Calculated properties

crystal & space group & case & functional & wavenumber of the lowest-lying optical phonon at the Brillouin zone centre (negative if imaginary) [1/cm] \\
\hline
WPd$_{2}$Ag & P4/mmm & ε$_{biax}$ = +1.5% in the (001) plane & r2SCAN meta-GGA & 90.30 \\
TaW$_{2}$B$_{6}$ & R-3m & - & HISS & 105.0 \\